Calculated properties

Crystal	Case	Theory	Remark	Binding energy (positive if bound) relative to 2 separate atoms of interstitial F 5.1 Å into the amorphous HfO2 (Fermi level at the VBM of monolayer MoS2) [eV]	Binding energy (positive if bound) relative to 2 separate atoms of interstitial F 5.1 Å into the amorphous HfO2 (Fermi level at mid-gap of monolayer MoS2) [eV]	Binding energy (positive if bound) relative to 2 separate atoms of interstitial F 5.1 Å into the amorphous HfO2 (Fermi level at the CBM of monolayer MoS2) [eV]
an O vacancy with added 2 F near the interface of amorphous HfO2 on monolayer MoS2	1.1 Å into the amorphous HfO2 from interface 1	HSE06+D3(BJ)	one site in one model; the defect moves or rebonds away from this site; a lower structure may be missing; not checked against measurements	3.04	3.04	3.04